DFT results

(100)-oriented Mg2Pd3As2 surface (C2/m), 9.5 Å thick | HSE06 hybrid DFT | calculated energy band gap: 0.00 eV
Au2Ag3Zn6, (001)-oriented film, slab thickness of about 10 Å, indexed in the ordered cell, Au atoms nearest the surface replaced with Hg | DFT (PBEsol) | calculated energy band gap: 0.00 eV
cubic CaF2 | HSE06 hybrid DFT | calculated energy band gap: 9.31 eV [lab value: band gap 11.8 eV (indirect)]
(001)-oriented RbCuTe3 surface (C2/c), 7.7 Å thick | DFT (PBEsol) | calculated energy band gap: 0.00 eV
(100)-oriented In2GaAlTe4 surface (I-42m), 16.6 Å thick | HSE06 hybrid DFT (remark: doubtful: the cells may differ in a second way, such as a distortion that only some of them made, so their differences needn't come from the stated change) | calculated energy band gap: 0.66 eV
KCl2 (C2/m) | TPSS | calculated energy band gap: 3.26 eV
Sb3AsS6 (P21/m), 2D sheet, 2 monolayers | HSEsol | calculated energy band gap: 1.05 eV
Rh4Al (I4/m) | HISS | calculated energy band gap: 0.00 eV
Cu2SiS3, (010)-oriented film, slab thickness of about 11 Å, indexed in the ordered cell, S atoms nearest the surface replaced with O | HSEsol | calculated energy band gap: 1.38 eV
(100)-oriented Ni5O8 surface (C2/m), 4.5 Å thick | r2SCAN meta-GGA (remark: not the ground state) | calculated energy band gap: 1.03 eV
CaMgYZn (P4mm) | HSE12s | calculated energy band gap: 0.00 eV
Sr2Bi2Cu2S4TeSe (Amm2) | HSE06 hybrid DFT | calculated energy band gap: 1.50 eV
(11-20)-oriented Ag3Cu2Al3 surface (P3m1), 4.3 Å thick | DFT-LDA | calculated energy band gap: 0.00 eV
Sc2InN (Cmcm) | MS1 | calculated energy band gap: 0.00 eV
Mg4Pt2Ga3, (100)-oriented film, film thickness ~14 Å, plane indexed on the ordered lattice | HSE06 hybrid DFT | calculated energy band gap: 0.00 eV
(11-20)-oriented Cs3Rb3Bi2 surface (P3m1), 6.4 Å thick | HSE06 hybrid DFT | calculated energy band gap: 0.33 eV
NbSeTe (R3m), 2D sheet, 2 monolayers | HSE06+D3(BJ) | calculated energy band gap: 0.00 eV
HgTeSe2 (C2/m), 2D sheet, 3 monolayers | HSEsol | calculated energy band gap: 1.18 eV
(010)-oriented KLi2Sb surface (Pmmn), 14.0 Å thick | GW (G₀W₀@r2SCAN) | calculated energy band gap: 2.32 eV
(010)-oriented BaPt2GeBi surface (P21/m), 9.3 Å thick | rMS-RPBEl | calculated energy band gap: 0.00 eV
(0001)-oriented CrPt3 surface (P63/mmc), 4.5 Å thick | r2SCAN meta-GGA | calculated energy band gap: 0.00 eV
(001)-oriented Ca2Ir2Al3 surface (C2/m), 12.8 Å thick | HSE06 hybrid DFT | calculated energy band gap: 0.00 eV
Te3P4 (C2/m) | rev-vdW-DF2 | calculated energy band gap: 0.00 eV
(11-20)-oriented Hf3ZrC2N2 surface (R3m), 4.8 Å thick | HSE06 hybrid DFT | calculated energy band gap: 0.00 eV